Computed values

- B4LaMn4 (space group No. 13): DFT-r2SCAN states at the Fermi level 0.48 per eV per atom